Crystal & Case & Method & Remark & Result \\
\hline
bare NiSi(010), in the setting Pnma, whose b is the shortest axis & surface Si atom (bonded to 4 Ni and Si, and to Cl of the adsorbate; level with the adsorbate-free surface's top heavy atom; one of 2 alike) beside intact adsorbed TiCl4, coverage 0.89 per nm² & r2SCAN ΔSCF on r2SCAN+rVV10 geometries & its lab check passed, but had no case like this; the thin slab distorts; the surface is metastable, as it has a lower form; may be in another magnetic state; at best metastable, as a reacted form is lower & core-level Si 2p3/2 binding energy (from the Fermi level, calibrated to one measured line) 99.87 eV; core-level Si 2p3/2 binding-energy shift (relative to the substrate's own line) 0.30 eV; initial-state part of the Si 2p3/2 shift (relative to the substrate's own line) 0.28 eV; final-state (screening) part of the Si 2p3/2 shift (relative to the substrate's own line) 0.02 eV \\
bare Si(100), with buckled dimers (p(2×2)) & surface Si atom (bonded to 3 Si, and to Hf of the adsorbate; 0.2 Å below the adsorbate-free surface's top heavy atom; one of 2 alike) beside the adsorbed product of the step HfCl4 → HfCl3* + Cl*, coverage 0.85 per nm² & r2SCAN ΔSCF on r2SCAN+rVV10 geometries & its lab check passed, but had no case like this; the product may have lower forms & core-level Si 2p3/2 binding energy (from the vacuum level of the adsorbate-free surface, calibrated to one measured line) 103.70 eV; core-level Si 2p3/2 binding-energy shift (relative to the substrate's own line) -0.54 eV; initial-state part of the Si 2p3/2 shift (relative to the substrate's own line) -0.56 eV; final-state (screening) part of the Si 2p3/2 shift (relative to the substrate's own line) 0.02 eV \\
dehydrated amorphous SiO$_2$ surface exposing strained silicon atoms and bearing 1.4 free OH groups per square nanometer & Si atom (in C4H12NSi; bonded to 2 H and N, and to O of the surface) of reacted SiH2(NEt2)2 (split into C4H12NSi (on O) and C4H10N (on Si)), coverage 0.69 per nm² & PBEsol ΔSCF on r2SCAN+rVV10 geometries & its lab check passed, but had no case like this; one small patch, and a learned potential made the glass; the surface is metastable, as it has a lower form; other products may be lower & core-level Si 2p3/2 binding energy (from the vacuum level of the adsorbate-free surface, calibrated to one measured line) 107.11 eV; core-level Si 2p3/2 binding-energy shift (relative to the substrate's own line) -1.46 eV \\
clean C54 TiSi$_2$(001) surface & surface Si atom (bonded to 2 Si and 4 Ti, and to C of the adsorbate; 0.1 Å above the adsorbate-free surface's top heavy atom) beside intact adsorbed EtCOOH, coverage 0.64 per nm² & PBEsol ΔSCF on r2SCAN+rVV10 geometries & its lab check passed, but had no case like this; the thin slab distorts; the surface is metastable, as it has a lower form; a bond of the surface opens & core-level Si 2p3/2 binding energy (from the Fermi level, calibrated to one measured line) 99.48 eV; core-level Si 2p3/2 binding-energy shift (relative to the substrate's own line) 0.32 eV \\
CoSi$_2$(111) without adsorbates, its outer trilayer consisting of one Co plane between two Si planes & surface Si atom (bonded to 3 Co and 3 Si, and to Cl of the adsorbate; 0.1 Å below the adsorbate-free surface's top heavy atom; one of 3 alike) beside intact adsorbed BCl3, coverage 0.91 per nm² & PBEsol ΔSCF on r2SCAN+rVV10 geometries & its lab check passed, but had no case like this; at best metastable, as a reacted form is lower & core-level Si 2p3/2 binding energy (from the Fermi level, calibrated to one measured line) 99.67 eV; core-level Si 2p3/2 binding-energy shift (relative to the substrate's own line) 0.10 eV \\
adsorbate-free β-Si$_3$N$_4$(0001) & surface Si atom (bonded to 3 N, and to Cl of the adsorbate; 0.3 Å below the adsorbate-free surface's top heavy atom) beside reacted BCl3 (split into BCl2 (on N and Si) and Cl (on Si)), coverage 0.67 per nm² & PBEsol ΔSCF on r2SCAN+rVV10 geometries & its lab check passed, but had no case like this; the surface is metastable, as it has a lower form; other products may be lower & core-level Si 2p3/2 binding energy (from the vacuum level of the adsorbate-free surface, calibrated to one measured line) 107.20 eV; core-level Si 2p3/2 binding-energy shift (relative to the substrate's own line) 0.47 eV \\